Computed values

Y2SiS (P4/mmm), on the lattice of Y2SiSe by LDA => lowest optical phonon at the zone centre (negative if imaginary) 109.5 cm⁻¹
LaFe2C2 (I4/mmm), +4.5% biaxial strain in the (001) plane, other dimensions held by HSE06 => lowest optical phonon at the zone centre (negative if imaginary) 94.99 cm⁻¹
LaNiP (I41md, #109) by r2SCAN => lowest optical phonon at the zone centre (negative if imaginary) 93.23 cm⁻¹
Ta2MoVC4 (Pmm2, #25) by PBEsol => lowest optical phonon at the zone centre (negative if imaginary) 115.5 cm⁻¹, electron-phonon coupling constant λ 1.089, electrons' mean free path at 300 K 1.593 nm
RhPdCuAl (F-43m, #216), +1% biaxial strain in the (111) plane by r2SCAN => lowest optical phonon at the zone centre (negative if imaginary) 171.5 cm⁻¹
MnCuN (P4/nmm, #129), at 12 GPa by PBEsol => lowest optical phonon at the zone centre (negative if imaginary) 113.0 cm⁻¹
spinel magnesium orthogermanate by PBEsol => lowest optical phonon at the zone centre (negative if imaginary) 204.2 cm⁻¹, mean lattice thermal conductivity at 300 K 32.54 W/(m K), mean lattice thermal conductivity at 300 K with a single isotope of each element 33.92 W/(m K)
InGa4Sb2As3 (R3m, #160) by PBEsol => lowest optical phonon at the zone centre (negative if imaginary) 28.30 cm⁻¹, mean lattice thermal conductivity at 300 K 8.178 W/(m K), lattice thermal conductivity across the c axis at 300 K 9.836 W/(m K), mean lattice thermal conductivity at 300 K with a single isotope of each element 8.266 W/(m K)
Mg2SeTe (P3m1, #156) by PBE0+SOC => lowest optical phonon at the zone centre (negative if imaginary) 50.40 cm⁻¹
WMoO6 (R3m, #160), +1% uniaxial strain along [0001] by PBEsol => lowest optical phonon at the zone centre (negative if imaginary) -33.32 cm⁻¹
CrNbWN3 (P3m1) by PBEsol (remark: not the ground state; doubtful) => lowest optical phonon at the zone centre (negative if imaginary) 130.9 cm⁻¹
Sr6SnPbNF (F-43m), on the lattice of Ca6SnPbNF by r2SCAN => lowest optical phonon at the zone centre (negative if imaginary) 34.97 cm⁻¹
CrMoPd8 (P4/m), on the lattice of CrMoNi8 by PBEsol => lowest optical phonon at the zone centre (negative if imaginary) 191.4 cm⁻¹
Cd2Sc3InO8 (R-3m, #166), -2.4% biaxial strain in the (0001) plane by r²SCAN+D3(BJ) => lowest optical phonon at the zone centre (negative if imaginary) 102.9 cm⁻¹, mean electronic relative permittivity 4.191, long-wavelength refractive index (mean over directions) 2.047, birefringence (extraordinary less ordinary index) 0.049
Hg2Cd2Se2TeS (P1, #1) by PBEsol => lowest optical phonon at the zone centre (negative if imaginary) 24.57 cm⁻¹
Fr2LuAgBr6 (Fm-3m, #225), -1.5% uniaxial strain along [110] by r²SCAN+D3(BJ)-ATM => lowest optical phonon at the zone centre (negative if imaginary) 23.11 cm⁻¹, mean electronic relative permittivity 3.490, long-wavelength refractive index (mean over directions) 1.868